DFT results

compound & space group & case & method & remark & principal value of A(⁶⁹Ga) closest to zero [MHz] & ⁶⁹Ga A-tensor eigenvalue of intermediate magnitude [MHz] & ⁶⁹Ga principal hyperfine coupling constant (largest in magnitude) [MHz] \\
\hline
GaN & - & Ag-for-Ga substitution (AgGa), charge +1, spin 3/2, about C3v symmetry, nucleus: Ga with 4 N at 1.94 to 1.95 Å, 3.23 Å from the atom with the most spin, mean of 3 alike & hybrid DFT (HSE06) & the isotropic part lacks core polarization & -21.1 & -22.5 & -23.5 \\
GaAs & - & B-for-Ga substitution adjacent to an As-on-Ga antisite (BGa–AsGa), charge +1, spin 1/2, about Cs symmetry, nucleus: Ga with 4 As at 2.45 to 2.49 Å, 5.72 Å from the atom with the most spin & hybrid DFT (HSE06) & the isotropic part lacks core polarization & 104 & 104 & 119 \\
β-Ga2O3 & C2/m & Re-for-Ga substitution (ReGa), charge +1, spin 3/2, on the Ga site with 6 O at a mean 2.00 Å, about Cs symmetry, nucleus: Ga with 6 O at 1.91 to 2.14 Å, 3.15 Å from the atom with the most spin, mean of 2 alike & hybrid DFT (HSE06) & the isotropic part lacks core polarization & 33.5 & 33.5 & 36.7 \\